Formula; Space group; System; Method; Remark; Result
titanium disilicide; #70; C54 structure, axes b < a < c, in biaxial tension in (100), equal strains in the plane, free along its normal; RPBE; past the first instability in r2SCAN; "mean in-plane true stress (at 10% biaxial strain) 23.0 GPa; mean in-plane true stress (at 12% biaxial strain) 23.9 GPa; mean in-plane true stress (at 14% biaxial strain) 23.7 GPa; mean in-plane true stress (at 16% biaxial strain) 17.5 GPa"
Al; Fm-3m; in biaxial tension in (111), equal strains in the plane, free along its normal; RPBE; -; "mean in-plane true stress (at 0.8% biaxial strain) 0.93 GPa; mean in-plane true stress (at 2% biaxial strain) 2.12 GPa; mean in-plane true stress (at 4% biaxial strain) 3.67 GPa; mean in-plane true stress (at 6% biaxial strain) 4.79 GPa; mean in-plane true stress (at 8% biaxial strain) 5.46 GPa; mean in-plane true stress (at 10% biaxial strain) 5.87 GPa"
lithium metatantalate; #161; LiNbO3-type, equibiaxial tensile strain in the (10-10) plane, relaxed along the plane normal; RPBE; -; "mean in-plane true stress (at 0.8% biaxial strain) 1.91 GPa; mean in-plane true stress (at 2% biaxial strain) 4.43 GPa; mean in-plane true stress (at 4% biaxial strain) 7.13 GPa; mean in-plane true stress (at 5% biaxial strain) 7.66 GPa"
elemental silicon; #227; (111) equi-biaxial tensile straining with free Poisson relaxation perpendicular to the plane; RPBE; -; mean in-plane true stress (at 24% biaxial strain) 15.5 GPa
aluminum(III) oxide; #167; corundum prototype, stretched to equal strain along both in-plane axes of (11-20), perpendicular strain optimized; PBEsol; past the first instability in r2SCAN; "mean in-plane true stress (at 10% biaxial strain) 30.9 GPa; mean in-plane true stress (at 12% biaxial strain) 31.7 GPa; mean in-plane true stress (at 14% biaxial strain) 31.4 GPa; mean in-plane true stress (at 16% biaxial strain) 29.7 GPa"
Ru; P63/mmc; in biaxial tension in (0001), equal strains in the plane, free along its normal; RPBE; -; "mean in-plane true stress (at 12% biaxial strain) 32.3 GPa; mean in-plane true stress (at 14% biaxial strain) 32.2 GPa; mean in-plane true stress (at 16% biaxial strain) 30.3 GPa"
gallium mononitride; #186; WZ, isotropic in-plane tensile strain in (10-10), out-of-plane σzz = 0; RPBE; -; "mean in-plane true stress (at 0.8% biaxial strain) 2.70 GPa; mean in-plane true stress (at 2% biaxial strain) 6.50 GPa; mean in-plane true stress (at 4% biaxial strain) 12.1 GPa; mean in-plane true stress (at 6% biaxial strain) 16.9 GPa; mean in-plane true stress (at 8% biaxial strain) 20.7 GPa; mean in-plane true stress (at 10% biaxial strain) 23.5 GPa"
indium monophosphide; #216; (100) equi-biaxial tensile straining with free Poisson relaxation perpendicular to the plane; RPBE; -; "mean in-plane true stress (at 12% biaxial strain) 6.84 GPa; mean in-plane true stress (at 14% biaxial strain) 7.57 GPa; mean in-plane true stress (at 16% biaxial strain) 8.25 GPa; mean in-plane true stress (at 18% biaxial strain) 8.87 GPa; mean in-plane true stress (at 20% biaxial strain) 9.33 GPa; mean in-plane true stress (at 22% biaxial strain) 9.67 GPa"
wolfram; #229; (110) equi-biaxial tensile straining with free Poisson relaxation perpendicular to the plane; r2SCAN; past the first instability in r2SCAN; "mean in-plane true stress (at 10% biaxial strain) 30.2 GPa; mean in-plane true stress (at 12% biaxial strain) 29.9 GPa; mean in-plane true stress (at 14% biaxial strain) 27.2 GPa"
silicon(IV) oxide; #152; α-quartz type, equibiaxial tensile strain in the (0001) plane, relaxed along the plane normal; RPBE; past the first instability in r2SCAN; mean in-plane true stress (at 34% biaxial strain) 45.6 GPa
aluminium nitride; #186; WZ, isotropic in-plane tensile strain in (0001), out-of-plane σzz = 0; r2SCAN; -; "mean in-plane true stress (at 0.8% biaxial strain) 3.82 GPa; mean in-plane true stress (at 2% biaxial strain) 9.07 GPa; mean in-plane true stress (at 4% biaxial strain) 16.6 GPa; mean in-plane true stress (at 5% biaxial strain) 19.7 GPa; mean in-plane true stress (at 6% biaxial strain) 22.6 GPa; mean in-plane true stress (at 7% biaxial strain) 24.7 GPa"
cobalt disilicide; #225; fluorite lattice, stretched by the same strain in all directions in the (111) plane, thickness free to change; r2SCAN; -; "mean in-plane true stress (at 0.8% biaxial strain) 2.87 GPa; mean in-plane true stress (at 2% biaxial strain) 7.06 GPa; mean in-plane true stress (at 4% biaxial strain) 13.5 GPa"
molybdenum; #229; (110) equi-biaxial tensile straining with free Poisson relaxation perpendicular to the plane; r2SCAN; -; "mean in-plane true stress (at 0.8% biaxial strain) 3.41 GPa; mean in-plane true stress (at 2% biaxial strain) 8.18 GPa; mean in-plane true stress (at 4% biaxial strain) 14.6 GPa; mean in-plane true stress (at 6% biaxial strain) 19.5 GPa; mean in-plane true stress (at 8% biaxial strain) 22.4 GPa; mean in-plane true stress (at 9.4% biaxial strain) 23.2 GPa"
HfO2; P21/c; baddeleyite structure, axes a < b < c, β = 100°, in biaxial tension in (010), equal strains in the plane, free along its normal; r2SCAN; past the first instability in r2SCAN; "mean in-plane true stress (at 5% biaxial strain) 14.2 GPa; mean in-plane true stress (at 6% biaxial strain) 15.0 GPa; mean in-plane true stress (at 7% biaxial strain) 14.5 GPa; mean in-plane true stress (at 8% biaxial strain) 13.2 GPa"
gallium monoarsenide; #216; (111) equi-biaxial tensile straining with free Poisson relaxation perpendicular to the plane; PBEsol; -; "mean in-plane true stress (at 24% biaxial strain) 12.1 GPa; mean in-plane true stress (at 26% biaxial strain) 11.9 GPa"
germanium; #227; (100) equi-biaxial tensile straining with free Poisson relaxation perpendicular to the plane; r2SCAN; -; "mean in-plane true stress (at 0.8% biaxial strain) 1.06 GPa; mean in-plane true stress (at 2% biaxial strain) 2.54 GPa; mean in-plane true stress (at 4% biaxial strain) 4.70 GPa; mean in-plane true stress (at 6% biaxial strain) 6.43 GPa; mean in-plane true stress (at 8% biaxial strain) 7.86 GPa; mean in-plane true stress (at 10% biaxial strain) 8.99 GPa"
carbon; #227; (100) equi-biaxial tensile straining with free Poisson relaxation perpendicular to the plane; r2SCAN; -; "mean in-plane true stress (at 24% biaxial strain) 115.1 GPa; mean in-plane true stress (at 26% biaxial strain) 115.2 GPa; mean in-plane true stress (at 28% biaxial strain) 114.8 GPa; mean in-plane true stress (at 30% biaxial strain) 113.5 GPa; mean in-plane true stress (at 32% biaxial strain) 111.9 GPa"
tungsten silicide; #139; C11b, (001) biaxial tension, in-plane ε1 = ε2, out-of-plane σ3 = 0; r2SCAN; past the first instability in r2SCAN; "mean in-plane true stress (at 14% biaxial strain) 38.3 GPa; mean in-plane true stress (at 16% biaxial strain) 38.6 GPa; mean in-plane true stress (at 18% biaxial strain) 37.6 GPa"
moly disilicide; #139; C11b, (001) biaxial tension, in-plane ε1 = ε2, out-of-plane σ3 = 0; PBEsol; -; "mean in-plane true stress (at 12% biaxial strain) 34.0 GPa; mean in-plane true stress (at 14% biaxial strain) 35.2 GPa; mean in-plane true stress (at 16% biaxial strain) 35.4 GPa; mean in-plane true stress (at 18% biaxial strain) 34.9 GPa; mean in-plane true stress (at 20% biaxial strain) 33.9 GPa"
ruthenium monoaluminide; #221; (100) equi-biaxial tensile straining with free Poisson relaxation perpendicular to the plane; r2SCAN; "run without spin, though a magnetic state lies lower at the highest stress; past the first instability in r2SCAN"; "mean in-plane true stress (at 12% biaxial strain) 30.2 GPa; mean in-plane true stress (at 14% biaxial strain) 32.2 GPa; mean in-plane true stress (at 16% biaxial strain) 33.4 GPa; mean in-plane true stress (at 18% biaxial strain) 32.6 GPa"
copper; #225; (111) equi-biaxial tensile straining with free Poisson relaxation perpendicular to the plane; r2SCAN; past the first instability in r2SCAN; "mean in-plane true stress (at 12% biaxial strain) 15.9 GPa; mean in-plane true stress (at 14% biaxial strain) 15.9 GPa; mean in-plane true stress (at 16% biaxial strain) 15.7 GPa; mean in-plane true stress (at 18% biaxial strain) 14.9 GPa"
elemental tantalum; #229; (111) equi-biaxial tensile straining with free Poisson relaxation perpendicular to the plane; RPBE; past the first instability in r2SCAN; "mean in-plane true stress (at 8% biaxial strain) 16.0 GPa; mean in-plane true stress (at 10% biaxial strain) 19.7 GPa; mean in-plane true stress (at 12% biaxial strain) 23.1 GPa; mean in-plane true stress (at 14% biaxial strain) 26.1 GPa; mean in-plane true stress (at 16% biaxial strain) 28.4 GPa; mean in-plane true stress (at 18% biaxial strain) 30.1 GPa"